Simulation summary

r²SCAN+rVV10 gives a Cu₃Au (111)/Ta₂C (0001) stack an ideal work of separation of 4.26 J/m^2, an adhesion energy Wad (capped at twice the metal's surface energy) of 3.26 J/m^2, a Young–Dupré contact angle of 0 deg and an interfacial separation of 2.23 Å.
r²SCAN+rVV10 gives the InSb (110)/LuNbO₄ (110) interface an ideal work of separation of 0.447 J/m^2, a closest atomic contact across the interface of 2.28 Å and a dipole potential step across the interface of 0.590 eV.
r²SCAN+rVV10 predicts that the NiB (111)/ScPd₃ (100) interface has an ideal work of separation of 3.57 J/m^2, a closest atomic contact across the interface of 2.06 Å and a contact potential difference of 1.20 eV.
r²SCAN+rVV10 predicts that Fm-3m Ag(111) on Pnma Sr2Si(100) (remark: this method failed a lab check: work of separation) has an ideal work of separation of 1.06 J/m^2.
r²SCAN+rVV10 predicts that R-3m MgCN2(01-12) on R-3m RbSmS2(10-11) has an ideal work of separation of 0.315 J/m^2, a closest atomic contact across the interface of 2.67 Å and a dipole potential step across the interface of 1.12 eV.
r²SCAN+rVV10 gives R-3m RbLuSe2(0001) on P-3m1 MgCl2(0001) an ideal work of separation of 0.120 J/m^2, a closest atomic contact across the interface of 3.34 Å and a dipole potential step across the interface of -0.209 eV.
r²SCAN+rVV10 gives the TiSi (001)/Cu (111) interface, fit 3 an ideal work of separation of 2.91 J/m^2, a closest atomic contact across the interface of 2.24 Å and a contact potential difference of -0.899 eV.
r²SCAN+rVV10 gives P6/mmm ThNi2(10-11) on Fm-3m Cu(100), fit 2 an ideal work of separation of 3.25 J/m^2, a closest atomic contact across the interface of 2.46 Å and a contact potential difference of -1.33 eV.
r²SCAN+rVV10 gives the MgAg (100)/Mo₃Ga (100) interface an ideal work of separation of 2.72 J/m^2, a closest atomic contact across the interface of 2.54 Å and a contact potential difference of -0.486 eV.
r²SCAN+rVV10 gives the BaGeF₆ (112̄0)/RuAl₂ (001) interface an ideal work of separation of 0.399 J/m^2, a closest atomic contact across the interface of 2.42 Å and a dipole potential step across the interface of -0.452 eV.
r²SCAN+rVV10 gives the PbSe (100)/Ge (100) interface an ideal work of separation of 0.742 J/m^2, a closest atomic contact across the interface of 2.45 Å and a dipole potential step across the interface of -0.265 eV.
r²SCAN+rVV10 predicts that the Nb₅Se₄ (110)/LaMg (100) interface, fit 2 has an ideal work of separation of 1.68 J/m^2, a closest atomic contact across the interface of 2.88 Å and a contact potential difference of 1.21 eV.